{"compound": "Zr5ZnSn3", "space_group": "P63/mcm, No. 193", "system": "relaxed using the r2SCAN functional", "method": "LAK", "G/A (ballistic) across (0001) [×10¹⁵ S/m²]": 0.510, "G/A (ballistic) across (10-10) [×10¹⁵ S/m²]": 0.222, "G/A (ballistic) across (11-20) [×10¹⁵ S/m²]": 0.225, "G/A (ballistic) across (10-11) [×10¹⁵ S/m²]": 0.438}